DFT results

| compound | symmetry | case | functional | remark | ΔΦ relative to the clean surface [eV] |
|---|---|---|---|---|---|
| copper (Cu) | Fm3̄m, #225 | foreign Sn atom on the (111) crystal face, unreconstructed vicinal (332), close-packed B-type steps (triangular microfacet), terrace width 11.7 Å, one Sn per 7.6 Å of step length, Sn adatom at an hcp terrace site | DFT-PBEsol | converged only to about 0.04 eV | -0.14 |
| nickel (Ni) | Fm3̄m, #225 | foreign Cd atom on the (111) crystal face, substitutional Cd in the topmost Ni layer at the base of a close-packed step (type B, triangular microfacet), Cd–Cd spacing 7.3 Å along the step, unreconstructed vicinal (332) with 11.3 Å terraces | DFT-PBEsol | converged only to about 0.04 eV | -0.02 |